- La6P5Se (space group C2/m): r²SCAN+rVV10 closest La–P contact distance 2.96 Å, closest La–Se contact distance 3.09 Å
- ordered NiGa0.5Al0.5 (space group Fm-3m): r²SCAN imaginary dielectric function ε_2 (interband only) at 0.5 eV 1.8, imaginary dielectric function ε_2 (interband only) at 0.75 eV 1.2, imaginary dielectric function ε_2 (interband only) at 1 eV 1.5, imaginary dielectric function ε_2 (interband only) at 1.25 eV 3.3, imaginary dielectric function ε_2 (interband only) at 1.5 eV 4.1, imaginary dielectric function ε_2 (interband only) at 2 eV 6.3